HSE06 run on interstitial H in amorphous Sn-Zn-O with an Sn/Zn atomic ratio of 1/1, 155-atom supercell, sample 1 (remark: a learned potential made the glass; not checked against measurements; the RPA puts such levels lower in energy) finished: level depth E_C − ε(+1/-1) with each charge at its own most stable site (charge -1 limited to the hydride form) = -1.12 eV, energy separation E_C − E_T for the +1/-1 transition between the lowest-energy sites of the two charge states = -0.50 eV